Simulation summary

Task: estimate the LAK result for InGaBi<sub>2</sub> (No. 123).
Answer: theoretical bandgap 0.0 eV